Calculated properties

With r²SCAN, we obtain for CuAu-type NiPt a permittivity at 633 nm (ε1) of -17 and a permittivity at 633 nm (ε2) of 23.

With r²SCAN, we obtain for orthorhombic zirconium niobium carbide (ZrNb2C2) (Immm, #71) a permittivity at 633 nm (ε1) of 5.4 and a permittivity at 633 nm (ε2) of 18.

With r²SCAN, we obtain for orthorhombic nickel aluminum phosphide (Ni8Al2P) (Immm, #71) a permittivity at 633 nm (ε1) of -6.8 and a permittivity at 633 nm (ε2) of 17.

With r2SCAN+U, we obtain for rhombohedral KNi(CO3)2 (R-3, #148) a permittivity at 633 nm (ε1) of 2.2 and a permittivity at 633 nm (ε2) of 1.1.

Calculations on LaAl (Cmcm) with r²SCAN yield a permittivity at 633 nm (ε1) of -3.3 and a permittivity at 633 nm (ε2) of 26.

With r²SCAN, we obtain for orthorhombic intermetallic CaAg10Zn2 (Fmmm, #69) a permittivity at 633 nm (ε1) of -19 and a permittivity at 633 nm (ε2) of 7.2.

Calculations on monoclinic intermetallic Zr5Zn2 (C2/c, #15) with r²SCAN yield a permittivity at 633 nm (ε1) of -0.82 and a permittivity at 633 nm (ε2) of 27.

Calculations on trigonal Eu2O2(CN2) (P-3m1, #164) with r²SCAN yield a permittivity at 633 nm (ε1) of 3.6 and a permittivity at 633 nm (ε2) of 0.99.

With r²SCAN, we obtain for orthorhombic barium palladium antimonide (BaPd5Sb2) (Immm, #71) a permittivity at 633 nm (ε1) of -2.1 and a permittivity at 633 nm (ε2) of 14.

With r²SCAN, we obtain for TmSnGe (Cmcm) a permittivity at 633 nm (ε1) of -2.2 and a permittivity at 633 nm (ε2) of 18.

With r2SCAN+U, we obtain for Sr3Fe2NbO9 (P-3m1) a permittivity at 633 nm (ε1) of 3.9 and a permittivity at 633 nm (ε2) of 1.4.

Calculations on VCrMnGa (F-43m) with r²SCAN yield a permittivity at 633 nm (ε1) of 8.4 and a permittivity at 633 nm (ε2) of 20.

With r²SCAN, we obtain for trigonal Hf6CN (P-31c, #163) a permittivity at 633 nm (ε1) of 5.1 and a permittivity at 633 nm (ε2) of 18.

Calculations on hexagonal scandium ruthenium tin silicide (Sc3Ru3Sn2Si) (P-62m, #189) with r²SCAN yield a permittivity at 633 nm (ε1) of 6.4 and a permittivity at 633 nm (ε2) of 19.

With r²SCAN, we obtain for cubic intermetallic CaRh4In (F-43m, #216) a permittivity at 633 nm (ε1) of -16 and a permittivity at 633 nm (ε2) of 26.

Calculations on rhombohedral Cs2InSbI6 (R-3, #148) with r2SCAN+rVV10 yield a permittivity at 633 nm (ε1) of -1.4 and a permittivity at 633 nm (ε2) of 10.